DFT results

Q: What does r²SCAN give for nitrogen on the oxygen site (next to 1 Ru and 2 Ti) in RuTiO4 in P-42_1m (N doping level: 12.5%)?
A: The a is 4.645 Å, the length of lattice vector c is 5.966 Å, the ⟨d⟩ from the doped site to its 3 NNs is 2.064 Å and the lattice volume change on a per-atom basis is 2.375 %.

Task: estimate the GGA-PBE result for Al2O3 in R-3.
Answer: a 4.850 Å and length of lattice vector c 13.56 Å